| formula | symmetry | theory | remark | energy per atom referenced to the P212121 structure [meV/atom] |
|---|---|---|---|---|
| orthorhombic Ag2Se | Pnma | DFT-LDA | doubtful: it includes the strain energy of another functional's geometry | 7.66 |